Calculated properties

Calculations on neutral antisite Al on the Ru sublattice (8-fold site) in Ru₄FeAl₅ (space group P4/mmm, tetragonal) (40-atom supercell) with r2SCAN meta-GGA (remark: doubtful) yield a DOS within ~0.4 eV of EF of 0.475 states/eV per atom and a net μ_spin per cell of 8.844 Bohr magnetons.

With HSE06 hybrid DFT, we obtain for Y₄BS₃ (space group Cmmm, orthorhombic) a polycrystalline transverse sound velocity of 3.748 km/s and an elastic Debye temperature θD of 448.6 K.

Calculations on a neutral O interstitial defect in Cs₄SrSn₃Se₉ (space group R3, rhombohedral) (relative to the pure elements, supercell of 34 atoms) with HSE06 hybrid DFT (remark: doubtful: it includes the strain energy of another functional's geometry) yield a defect formation enthalpy ΔHf of -0.31 eV.

With HSE06 hybrid DFT, we obtain for Ga7P3As2Sb2 (space group Cm) a calculated largest energy gap near the Fermi level of 1.336 eV and a calculated gap between the highest occupied and lowest unoccupied levels of 1.336 eV.